{"compound": "IrZnIn2", "space_group": "P6_3/mmc", "method": "DFT-r2SCAN", "formation energy [eV per atom]": -0.24}
{"compound": "FeS", "space_group": "Imm2", "method": "r2SCAN+rVV10", "formation energy [eV per atom]": -0.46, "measured": "FeS (α, iron-rich pyrrhotite): formation enthalpy = -100 kJ/mol"}
{"compound": "HoLuS3", "space_group": "Cmcm", "method": "r2SCAN+rVV10", "formation energy [eV per atom]": -2.38}
{"compound": "Sr2GeO4", "space_group": "P21/m", "method": "DFT-PBE", "formation energy [eV per atom]": -2.47}
{"compound": "ScCuAl", "space_group": "Cmcm", "method": "DFT-r2SCAN", "formation energy [eV per atom]": -0.46}
{"compound": "TlFe2F7", "space_group": "Pmc2_1", "method": "r2SCAN+U", "formation energy [eV per atom]": -2.52}
{"compound": "AgSiBO4", "space_group": "R-3m", "method": "r2SCAN+rVV10", "formation energy [eV per atom]": -2.22}
{"compound": "SrB2O4", "space_group": "I-4", "method": "DFT-r2SCAN", "formation energy [eV per atom]": -2.79}
{"compound": "CsCa2Br5", "space_group": "I4/mcm", "method": "r2SCAN+rVV10", "formation energy [eV per atom]": -2.24}
{"compound": "FeVO(PO4)", "space_group": "C2/c", "method": "r2SCAN+U", "formation energy [eV per atom]": -2.33}
{"compound": "KSrFe2O6", "space_group": "Fm-3m", "method": "DFT-r2SCAN", "formation energy [eV per atom]": -1.81}
{"compound": "ZnFeCrO4", "space_group": "Imma", "method": "r2SCAN+U", "formation energy [eV per atom]": -1.98}
{"compound": "KMg4Bi3", "space_group": "Cmcm", "method": "r2SCAN+rVV10", "formation energy [eV per atom]": -0.45}
{"compound": "ThPt2", "space_group": "I4/mmm", "method": "r2SCAN+rVV10", "formation energy [eV per atom]": -1.30}
{"compound": "PbLaO2Cl", "space_group": "I4mm", "method": "r2SCANh", "formation energy [eV per atom]": -2.59}
{"compound": "BaPbTc2O6", "space_group": "Fm-3m", "method": "DFT-r2SCAN", "formation energy [eV per atom]": -1.95}
{"compound": "Nd13Rh4Sb9Te4", "space_group": "R3", "system": "NSP calculation", "method": "DFT-r2SCAN", "formation energy [eV per atom]": -1.37}
{"compound": "Rb2YbPt6", "space_group": "R-3m", "method": "DFT-r2SCAN", "formation energy [eV per atom]": -0.31}
{"compound": "K2Ag2SiS4", "space_group": "Ibam", "method": "r2SCAN+rVV10", "formation energy [eV per atom]": -0.85}
{"compound": "BaSiH6", "space_group": "C2/c", "method": "DFT-PBE", "formation energy [eV per atom]": -0.24}
{"compound": "CsCl-type FeBe", "method": "DFT-PBE", "formation energy [eV per atom]": -0.14}
{"compound": "BaMnFe3O7", "space_group": "P2_1", "method": "r2SCAN+U", "formation energy [eV per atom]": -2.04}
{"compound": "Nd3(OH)9·4H2O", "space_group": "Pm", "method": "r2SCAN+rVV10", "formation energy [eV per atom]": -1.72}
{"compound": "SrBeGe2S6", "space_group": "P1", "method": "DFT-r2SCAN", "formation energy [eV per atom]": -0.96}